Simulation summary

SiH$_{4}$ (space group #15), under an applied pressure of 8 GPa; HSE06+D3; lattice parameter a: 7.073 Å; b: 3.658 Å; mass density: 1.362 g/cm^3; average nearest-neighbor distance ⟨d$_{NN}$⟩: 1.468 Å; shortest bond length from H to its first coordination sphere: 1.467 Å; longest H bond length in the first coordination shell: 1.470 Å